near-interface oxygen vacancy in a-La2O3/a-SiO2, 0.5 Å into the amorphous La2O3 from interface 1 | DFT (r2SCAN) (remark: one site in one model; the glass itself may hold the carrier; a nearby site is lower; a lower state of another sort isn't counted; a lower structure may be missing; the same calculation in HSE06 missed its lab check) | thermodynamic transition level ε(+2/+1) relative to the valence band maximum of amorphous La2O3 0.39 eV
fluorinated anatase TiO2(101), with 10.3 F per nm², reaction Ti* + F* + H2(g) → TiH* + HF(g) at a top Ti atom (originally bonded to 4 O and 2 F), 1.16 nm² cell | ωB97M-V//r2SCAN+rVV10 (remark: not checked against measurements; a state may be metastable) | energy of reaction for ligand uptake 1.78 eV
SiO2(101) (α-cristobalite, 4.9 single silanols/nm²), band of the Si-O stretch of O bonded to Hf and Si (mixed with the Hf-O stretch of O bonded to Hf and Si; one mode per cell) at the reacting site after the step O-HfCl3* + H2 → O-HfHCl2* + HCl (earlier: HfCl4 binds at O-H and loses Cl as HCl), 1.6 nm² cell | DFT (PBEsol) (remark: not checked against measurements; the product may have lower forms; rough, from few k-points) | total in-plane IR intensity per cell (both components added) 310 km/mol
WO3 (amorphous), reaction W-O + H2O → W-OH + H-O of one molecule with one W-O bond, at one 2.06 Å bond picked for a low transition state, with the attacked W bonded to 6 O, and the leaving O to 2 W at an angle of 105° to the bond | PBE0-D3(BJ) on r2SCAN+rVV10 geometries (remark: a learned potential made the glass; its cells are open ones, with large voids) | calculated E_g (Γ point, unreacted cell without the molecule) 4.51 eV
isolated V atom on 2×1-reconstructed Si(100) with each dimer atom capped by one Cl | r2SCAN+rVV10 (remark: a lower site may have been missed) | shortest interatomic distance to Cl at the top of the lowest hopping barrier 2.43 Å | vertical distance above the clean surface's outermost atom at the saddle of the minimum-barrier hop -0.53 Å | Bader charge at the transition state of the lowest-barrier hop 0.97 e | absolute value of the Hirshfeld-projected spin moment on the adatom, easiest-hop TS 3.24 Bohr magnetons
F on O's site in amorphous InGaZnO4 (cooled at 3 K/ps) | DFT (r2SCAN) (remark: a learned potential made the glass; not checked against measurements; some of the neutral vacancies are shallow in r2SCAN, and may ionise in a larger cell) | standard deviation over sites of the Fermi level, counted upwards from the conduction band minimum, at which the ion takes two electrons and parts into a neutral O vacancy and a distant ion (charge +1) 0.20 eV
Ge(100)-(2×1), with one OH and one H on each dimer, and every OH on the same side of the row, Cl atom (in Cl3Si; bonded to Si; one of 3 alike) of the adsorbed product of the step O-H* + SiCl4 → O-SiCl3* + HCl, coverage 0.78 per nm² | r2SCAN ΔSCF on r2SCAN+rVV10 geometries (remark: not checked against measurements; the product may have lower forms) | chemical shift ΔE_b of the chlorine 2p3/2 binding energy relative to chlorine bonded to silicon in SiCl4 vapour -1.65 eV | initial-state component of the Cl 2p3/2 binding energy shift with respect to Cl bound to Si in gaseous SiCl4 -0.08 eV | screening contribution to the Cl 2p3/2 binding energy shift with respect to Cl bound to Si in gaseous SiCl4 -1.57 eV
(10-10) surface of LaCl3, reaction La(NMe2)2* + Cl* → La vacancy + LaCl(NMe2)2(g) at a top La atom (originally bonded to 8 Cl), 1.96 nm² cell | RPBE//r2SCAN+rVV10 (remark: not checked against measurements) | E_des(etch product) 1.30 eV
amorphous mixed oxide of indium, gallium and zinc in the atomic proportions 2:1:2, O atom (bonded to 1 In and 3 Zn; 2.76 Å from the defect) at interstitial H (charge -1; as H on metal; nearest metals In at 1.8 Å, In at 2.0 Å, Zn at 2.4 Å, Zn at 2.7 Å and In at 3.2 Å) | DFT (r2SCAN) (remark: not checked against measurements; a learned potential made the glass; usually not the lowest form at this charge; without the cell's charged background, about 0.2 eV higher per unit of positive charge; with the core hole its sign may differ) | O 1s binding energy shift in the initial-state approximation, relative to the O mean in the pristine film -0.01 eV | initial-state O 1s core-level binding energy shift relative to the same atom in the defect-free structure 0.07 eV
amorphous In-Ga oxide (In:Ga = 1:5), O atom (bonded to 1 In and 2 Ga; 4.00 Å from the defect) at an O vacancy (charge +2; the missing O was bonded to 4 Ga; nearest metals Ga at 2.2 Å, Ga at 2.3 Å, Ga at 3.1 Å, Ga at 3.1 Å and Ga at 3.1 Å) | DFT (r2SCAN) (remark: not checked against measurements; a learned potential made the glass; includes a lasting rearrangement of the glass; without the cell's charged background, about 0.2 eV higher per unit of positive charge; with the core hole its sign may differ) | O 1s binding energy shift in the initial-state approximation, relative to the O mean in the pristine film -0.26 eV | initial-state O 1s core-level binding energy shift relative to the same atom in the defect-free structure 0.31 eV
intergranular diffusion of Ta along the Σ5 (210)[001] symmetrical tilt boundary in fcc Cu | DFT (PBEsol) (remark: the same calculation in r2SCAN missed its lab check; may depend on the cell's width) | diffusion activation energy along [001], including any defect formation 1.19 eV | activation energy in the easiest direction minus the bulk value -0.78 eV | ΔQ + E_seg for the direction of lowest activation energy, with ΔQ = Q_gb − Q_bulk -1.35 eV
SnF4(001), top Sn atom (originally bonded to 6 F) carrying 2 OCH3 (the surface has 2 F fewer), 1.65 nm² cell | r2SCAN+rVV10 | Sn Bader charge 2.72 e | sum of the Bader charges of the ligands -1.10 e | Δz of the Sn atom (positive outward) 0.23 Å | d_min(Sn–surface) 2.06 Å | N_b(Sn–surface), remaining 3
TiC in Fm-3m, I trapped at a vacancy of Ti | PBEsol on rescaled r2SCAN geometries (remark: not checked against measurements; the small cell strains the interstitial, raising its energy; the lone vacancy reconstructs, with host C displaced off the lattice sites) | base-10 logarithm of the number of vacancies per host atom needed to bind half of the iodine atoms at 100 °C -71.5 | base-10 logarithm of the number of vacancies per host atom needed to bind half of the iodine atoms at 400 °C -39.1 | base-10 logarithm of the number of vacancies per host atom needed to bind half of the iodine atoms at 800 °C -24.0
reaction Ir(C2H4)2(acac)* + O* → Ir(C2H4)2* + CH3C(O)2CHC(CH3)O* on Ir(100), acac: acetylacetonate | harmonic transition-state theory on optB88-vdW//rev-vdW-DF2 (remark: the same calculation in rev-vdW-DF2 missed its lab check on barriers; a bond is so stretched that an adsorbate may be little more than its pieces; the path may rise further; only an estimate, as no saddle converged) | log₁₀(k_−1/s⁻¹), reverse step, per site with θ = 1 for each reacting adsorbate, T = 300 °C -0.7
amorphous mixed oxide of indium, gallium and zinc in the atomic proportions 2:1:3, O atom (bonded to 1 In, 1 Ga and 2 Zn; 2.52 Å from the defect) at interstitial H (charge -1; as a hydroxyl; nearest metals In at 2.3 Å, In at 2.5 Å, Zn at 2.5 Å, Zn at 2.6 Å and Zn at 2.7 Å) | DFT (r2SCAN) (remark: such values missed their lab check; a learned potential made the glass; metals trap two of the electrons, and in HSE06 such forms are almost never as stable as charge +1) | ¹⁷O quadrupolar coupling constant C_Q 2.33 MHz | quadrupole asymmetry parameter η 0.86
Ti5Si3 in P63/mcm, Cl on Si's site near Si on Ti's site, replacing one 4d Ti atom | RPBE (remark: not checked against measurements; probably only metastable against splitting into two defects) | formation energy relative to that of off-center Cl on Ti's site, at the 4d Ti site -0.85 eV